formula; case; theory; remark; H − H(1T) [meV atom⁻¹]
2H-MoS2; under 2 GPa; PET-OMat-S (machine-learned potential); doubtful: it includes the strain energy of another functional's geometry; -275.1